Computed values

When Sr3IrO6 (P1) is calculated with DFT-r2SCAN, the electron density of states mass is 12 m_e, the effective density of conduction states at 300 K is 1.1e+21 per cm³, the distance to the next conduction band of its spin is 0.00 eV, the hole density of states mass is 13 m_e, the effective density of valence states at 300 K is 1.1e+21 per cm³ and the distance to the next valence band of its spin is 0.03 eV.
We ran r2SCAN+rVV10 on tetragonal Cs5CuO2Po (P4/mmm, no. 123) and found that its electron density of states mass is 0.56 m_e, its effective density of conduction states at 300 K is 1.1e+19 per cm³, its distance to the next conduction band is 1.13 eV, its hole mass is 2.9 m_e, its hole density of states mass is 8.8 m_e and its effective density of valence states at 300 K is 6.6e+20 per cm³.
We ran DFT-r2SCAN on orthorhombic Li6O11Sr3Ta2 (Pmma, no. 51) and found that its electron density of states mass is 1.3 m_e, its effective density of conduction states at 300 K is 3.7e+19 per cm³, its distance to the next conduction band is 0.09 eV, its hole mass is 3.0 m_e, its hole density of states mass is 3.9 m_e and its effective density of valence states at 300 K is 1.9e+20 per cm³.
When hexagonal Cs4KRbSb2 (P-6m2, no. 187) is calculated with r2SCAN+rVV10, the electron density of states mass is 0.21 m_e, the effective density of conduction states at 300 K is 2.4e+18 per cm³, the distance to the next conduction band is 1.49 eV, the hole mass is 2.2 m_e, the hole density of states mass is 3.9 m_e and the effective density of valence states at 300 K is 2e+20 per cm³.
When triclinic BrClI (P1, no. 1) is calculated with r2SCAN+rVV10, the electron density of states mass is 12 m_e, the effective density of conduction states at 300 K is 9.9e+20 per cm³, the distance to the next conduction band is 0.17 eV, the hole mass is 0.83 m_e, the hole density of states mass is 2.3 m_e and the effective density of valence states at 300 K is 8.5e+19 per cm³.
We ran DFT-r2SCAN on RbMnAsO (Pmc21) and found that its electron density of states mass is 2.3 m_e, its effective density of conduction states at 300 K is 8.9e+19 per cm³, its distance to the next conduction band of its spin is 0.02 eV, its hole mass is 0.77 m_e, its hole density of states mass is 3.6 m_e and its effective density of valence states at 300 K is 1.7e+20 per cm³.
We ran r2SCAN+rVV10 on monoclinic As2Ba6Br3Rh (C2/m, no. 12) and found that its electron density of states mass is 3.8 m_e, its effective density of conduction states at 300 K is 1.9e+20 per cm³, its distance to the next conduction band is 0.14 eV, its hole mass is 8.3 m_e, its hole density of states mass is 15 m_e and its effective density of valence states at 300 K is 1.5e+21 per cm³.
When tetragonal O5Ra3Si (I4/mcm, no. 140) is calculated with DFT-r2SCAN, the electron density of states mass is 0.32 m_e, the effective density of conduction states at 300 K is 4.5e+18 per cm³, the distance to the next conduction band is 0.50 eV, the hole mass is 1.2 m_e, the hole density of states mass is 5.9 m_e and the effective density of valence states at 300 K is 3.6e+20 per cm³.
When Ca3SiH2 (Cmcm) is calculated with DFT-r2SCAN, the electron density of states mass is 0.43 m_e, the effective density of conduction states at 300 K is 7.1e+18 per cm³, the distance to the next conduction band is 0.60 eV, the hole mass is 0.68 m_e, the hole density of states mass is 1.1 m_e and the effective density of valence states at 300 K is 3e+19 per cm³.
When trigonal CsMo2O8Pm (P-3m1, no. 164) is calculated with DFT-r2SCAN, the electron density of states mass is 2.5 m_e, the effective density of conduction states at 300 K is 9.9e+19 per cm³, the distance to the next conduction band is 0.00 eV, the hole mass is 5.2 m_e, the hole density of states mass is 12 m_e and the effective density of valence states at 300 K is 1.1e+21 per cm³.
When pyrochroite Mn(OH)2 (P-3m1) is calculated with r2SCAN+U+rVV10, the electron density of states mass is 0.42 m_e, the effective density of conduction states at 300 K is 6.8e+18 per cm³, the distance to the next conduction band of its spin is 2.18 eV, the hole mass is 14 m_e, the hole density of states mass is 23 m_e and the effective density of valence states at 300 K is 2.9e+21 per cm³.
We ran r2SCAN+rVV10 on trigonal Br8CuGa2Rb (P-3, no. 147) and found that its electron density of states mass is 0.37 m_e, its effective density of conduction states at 300 K is 5.7e+18 per cm³, its distance to the next conduction band is 0.74 eV, its hole mass is 13 m_e, its hole density of states mass is 19 m_e and its effective density of valence states at 300 K is 2.1e+21 per cm³.
We ran DFT-r2SCAN on rhombohedral Na3O8RuSc3 (R-3m, no. 166) and found that its electron density of states mass is 13 m_e, its effective density of conduction states at 300 K is 1.1e+21 per cm³, its distance to the next conduction band of its spin is 0.00 eV, its hole mass is 5.3 m_e, its hole density of states mass is 5.8 m_e and its effective density of valence states at 300 K is 3.5e+20 per cm³.
When SrMgAsBr (R-3m) is calculated with r2SCAN+rVV10, the electron density of states mass is 1.3 m_e, the effective density of conduction states at 300 K is 3.6e+19 per cm³, the distance to the next conduction band is 0.51 eV, the hole mass is 1.4 m_e, the hole density of states mass is 3.0 m_e and the effective density of valence states at 300 K is 1.3e+20 per cm³.
When tetragonal Au2O4Sr (I41/a, no. 88) is calculated with DFT-r2SCAN, the electron density of states mass is 4.2 m_e, the effective density of conduction states at 300 K is 2.2e+20 per cm³, the distance to the next conduction band is 0.53 eV, the hole mass is 5.5 m_e, the hole density of states mass is 16 m_e and the effective density of valence states at 300 K is 1.6e+21 per cm³.
When K3Co2F7 (C2) is calculated with r2SCAN+U, the electron density of states mass is 47 m_e, the effective density of conduction states at 300 K is 8e+21 per cm³, the distance to the next conduction band of its spin is 0.00 eV, the hole mass is 27 m_e, the hole density of states mass is 24 m_e and the effective density of valence states at 300 K is 2.9e+21 per cm³.
When rhombohedral AgF6Na2Sc (R3, no. 146) is calculated with DFT-r2SCAN, the electron density of states mass is 0.66 m_e, the effective density of conduction states at 300 K is 1.4e+19 per cm³, the distance to the next conduction band is 1.54 eV, the hole mass is 31 m_e, the hole density of states mass is 34 m_e and the effective density of valence states at 300 K is 4.9e+21 per cm³.
When monoclinic CLiN2Rb (P2/c, no. 13) is calculated with DFT-r2SCAN, the electron density of states mass is 1.1 m_e, the effective density of conduction states at 300 K is 2.9e+19 per cm³, the distance to the next conduction band is 0.20 eV, the hole mass is 1.7 m_e, the hole density of states mass is 3.4 m_e and the effective density of valence states at 300 K is 1.6e+20 per cm³.
We ran r2SCAN+rVV10 on monoclinic C26H39Cl2N2O4Sc (C2, no. 5) and found that its electron density of states mass is 16 m_e, its effective density of conduction states at 300 K is 1.7e+21 per cm³, its distance to the next conduction band is 0.27 eV, its hole mass is 30 m_e, its hole density of states mass is 12 m_e and its effective density of valence states at 300 K is 1.1e+21 per cm³.
We ran r2SCAN+U+rVV10 on monoclinic Cl8CsFe2Rb (C2/m, no. 12) and found that its electron density of states mass is 16 m_e, its effective density of conduction states at 300 K is 1.7e+21 per cm³, its distance to the next conduction band of its spin is 0.00 eV, its hole mass is 3.6 m_e, its hole density of states mass is 4.0 m_e and its effective density of valence states at 300 K is 2e+20 per cm³.
When orthorhombic Ba5O2P2 (Ima2, no. 46) is calculated with r2SCAN+rVV10, the electron density of states mass is 0.41 m_e, the effective density of conduction states at 300 K is 6.6e+18 per cm³, the distance to the next conduction band is 0.21 eV, the hole mass is 1.8 m_e, the hole density of states mass is 4.7 m_e and the effective density of valence states at 300 K is 2.5e+20 per cm³.
We ran r2SCAN+rVV10 on orthorhombic Cl2Cs5FO (Cmc21, no. 36) and found that its electron density of states mass is 0.42 m_e, its effective density of conduction states at 300 K is 6.8e+18 per cm³, its distance to the next conduction band is 0.59 eV, its hole mass is 8.3 m_e, its hole density of states mass is 13 m_e and its effective density of valence states at 300 K is 1.1e+21 per cm³.
We ran r2SCAN+rVV10 on orthorhombic CsLuS5U (Cmcm, no. 63) and found that its electron density of states mass is 7.6 m_e, its effective density of conduction states at 300 K is 5.3e+20 per cm³, its distance to the next conduction band of its spin is 0.03 eV, its hole mass is 3.7 m_e, its hole density of states mass is 5.3 m_e and its effective density of valence states at 300 K is 3e+20 per cm³.
We ran r2SCAN+rVV10 on monoclinic CeCsSe3Sn (P21/m, no. 11) and found that its electron density of states mass is 0.61 m_e, its effective density of conduction states at 300 K is 1.2e+19 per cm³, its distance to the next conduction band of its spin is 0.53 eV, its distance to the conduction bottom of the other spin is 0.03 eV, its hole density of states mass is 17 m_e and its effective density of valence states at 300 K is 1.8e+21 per cm³.